Simulation summary

A (101)-oriented surface of CuO (copper oxide) (space group P4$_{2}$/mmc, no. 131) (5.0 Å thick film) was studied in DFT-LDA, where its electron work function equals 5.86 eV. In the lab, CuO (tenorite, C2/c) shows a work function of 5.3 eV.